Calculated properties

According to PET-OMat-S (machine-learned potential), Ta<sub>2</sub>W<sub>3</sub>Sn [#65] has an average volume per atom of 17.5 Å³/atom.
At the DFT (r2SCAN) level, Zr<sub>3</sub>Ru<sub>4</sub>Ge<sub>4</sub> [#71] shows an average volume per atom of 16.5 Å³/atom.